{"compound": "3-atom copper cluster on the (110) surface of molybdenum", "system": "most stable isomer lying flat on the surface", "method": "r2SCAN+rVV10", "minimum Cu–Cu distance within the cluster [Å]": 2.49, "d_min(Mo_surf) [Å]": 2.45, "qB(cluster) [e]": -0.73, "net Hirshfeld spin moment of the cluster [Bohr magnetons]": 0.0, "adhesion energy from a single-point free-cluster reference at the supported geometry (positive if bound) [eV]": 8.40}
{"compound": "a 3-atom Cu cluster on Ru(0001), with a full layer of H in fcc hollows", "system": "lowest flat-lying form", "method": "r2SCAN+rVV10", "minimum Cu–Cu distance within the cluster [Å]": 2.40, "d_min(H_surf) [Å]": 1.86, "qB(cluster) [e]": 0.64, "net Hirshfeld spin moment of the cluster [Bohr magnetons]": 0.0, "adhesion energy from a single-point free-cluster reference at the supported geometry (positive if bound) [eV]": 5.91}